Calculated properties

ordered Sn0.0625Ge0.6875Si0.25 (P1), neutral vacancy on the Ge sublattice (site 7 of 11), vs. pure elements, 32 atoms/cell by GGA-PBEsol → E_form 2.4 eV
Cs2Cu3F12Sn (R-3m), neutral vacancy on the Cu sublattice, vs. pure elements, 36 atoms/cell by r2SCAN+D3(BJ) (remark: not the ground state; doubtful: it includes the strain energy of another functional's geometry) → E_form 4.1 eV
Ge3Ir4La2Nb (P-4m2), neutral vacancy on the Ge sublattice (4-fold site), vs. pure elements, 30 atoms/cell by GGA-PBEsol → E_form 3.4 eV
GeS, neutral S vacancy in a sheet, 32-atom cell, Ge-rich by optPBE-vdW (remark: doubtful: it includes the strain energy of another functional's geometry) → E_form 1.7 eV